DFT results

Q: What does rVV10 give for a sheet of SnGeSb4Se8 (space group C2/m) (1 layer)?
A: The cleavage energy is 0.40 J m-2.

Q: What does PBE+D3(BJ) give for a sheet of GaS (space group R3m) (3 layers)?
A: The cleavage energy is 0.31 J m-2.